Simulation summary

crystal & symmetry & case & method & remark & strain-induced change in total energy [meV/atom] & average in-plane stress (σ$_{xx}$ + σ$_{yy}$)/2 (tensile > 0) [GPa] \\
\hline
Pt4AgTiCu4 & Pmmm & -3% biaxial strain in the (100) plane & EAM (force field) & doubtful: it relaxed to a cell whose proportions differ from the given one's by over 8% & 18.46 & -7.096 \\